MoN8Na4U3 [R-3m, #166]; r2SCAN meta-GGA; 2p orbital population per N atom (occupied states) 3.9; centre of gravity of the occupied N 2p states with respect to the top of the valence band -3.26 eV